Calculated properties

Calculations on tetragonal Cs2PdI6 (space group I4/mmm) with DFT (PBE) yield a net magnetic moment μ of 0.00 μB per atom.

Calculations on cubic ZrO2 (space group Fd-3m) with DFT (PBE) yield a net magnetic moment μ of 0.00 μB per atom.

Calculations on tetragonal Cu2HgHfTe4 (space group P-42m) with r²SCAN+D3 yield a net magnetic moment μ of 0.00 μB per atom.

Calculations on Mg2Si (space group P31m) with DFT (PBE) yield a net magnetic moment μ of 0.00 μB per atom.

Calculations on orthorhombic ordered CuNI0.5Cl0.5 (space group Pmn21) with DFT (r2SCAN) yield a net magnetic moment μ of 0.00 μB per atom.

Calculations on orthorhombic Ti2NiCu (space group Pmmn) with DFT (PBE) yield a net magnetic moment μ of 0.00 μB per atom.

Calculations on 2H-AgNiO2 (space group P63/mmc) with DFT (r2SCAN) yield a net magnetic moment μ of 0.25 μB per atom.

Calculations on tetragonal ZrNi2Si3 (space group I4/mmm) with DFT (r2SCAN) yield a net magnetic moment μ of 0.00 μB per atom.

Calculations on KInP2S7 (space group C2) with DFT (r2SCAN) yield a net magnetic moment μ of 0.00 μB per atom.

Calculations on Nd2CrN3 (space group Immm) with DFT (PBE) (remark: 4f moments left out) yield a net magnetic moment μ of 0.00 μB per atom.

With r²SCAN+rVV10, we obtain for tetragonal Mg2ZnBeTe4 (space group I-4) a net magnetic moment μ of 0.00 μB per atom.

With DFT (PBE), we obtain for SmPdSb (space group P63mc) (remark: 4f moments left out) a net magnetic moment μ of 0.00 μB per atom.

With DFT (r2SCAN), we obtain for KFeCoP2 (space group I-4m2) a net magnetic moment μ of 0.00 μB per atom.

With DFT (r2SCAN), we obtain for tetragonal Ti2MnSi2 (space group P4/mbm) a net magnetic moment μ of 0.43 μB per atom.

Calculations on AlB2-type YB2 (space group P6/mmm) with DFT (r2SCAN) yield a net magnetic moment μ of 0.00 μB per atom.

Calculations on tetragonal CsMgI3 (space group I4/mcm) with rev-vdW-DF2 yield a net magnetic moment μ of 0.00 μB per atom.